Simulation summary

am-InGaZnO4, hydroxyl's H at interstitial H (charge +1) | r²SCAN (remark: such values missed their lab check, which had only other elements; a learned potential made the glass; some sites aren't minima in HSE06; some sites include a lasting rearrangement of the glass) | size of the quadrupole coupling C_Q of ²H (mean over the 12 sites where its O is bonded to 1 In and 2 Zn): 0.241 MHz
In-Ga-Zn oxide (amorphous, 1:4:1 metal atomic ratio), hydroxyl's H at interstitial H (charge -1; with two electrons trapped on metals) | HSE06 on r²SCAN geometries (remark: such values missed their lab check, which had only other elements; a learned potential made the glass; some sites may ionize in a larger cell; some sites aren't minima in HSE06; most sites include a lasting rearrangement of the glass; most sites are probably less stable than at charge +1) | size of the quadrupole coupling C_Q of ²H (mean over 34 sites): 0.238 MHz | size of the quadrupole coupling C_Q of ²H (lowest of 34 sites): 0.087 MHz | size of the quadrupole coupling C_Q of ²H (highest of 34 sites): 0.317 MHz | scatter (1σ) of the size of the quadrupole coupling C_Q of ²H (over 34 sites): 0.054 MHz | size of the quadrupole coupling C_Q of ²H (mean over the 7 sites where its O is bonded to 2 Ga): 0.222 MHz | size of the quadrupole coupling C_Q of ²H (mean over the 7 sites where its O is bonded to 1 In and 1 Ga): 0.252 MHz
amorphous gallium-zinc oxide (1:2 Ga:Zn), H on metal at an O vacancy holding two H (charge +2) | LAK on r²SCAN geometries (remark: such values missed their lab check, which had only other elements; a learned potential made the glass; some sites include a lasting rearrangement of the glass) | size of the quadrupole coupling C_Q of ²H (mean over 7 sites): 0.061 MHz | size of the quadrupole coupling C_Q of ²H (lowest of 7 sites): 0.031 MHz | size of the quadrupole coupling C_Q of ²H (highest of 7 sites): 0.085 MHz | scatter (1σ) of the size of the quadrupole coupling C_Q of ²H (over 7 sites): 0.018 MHz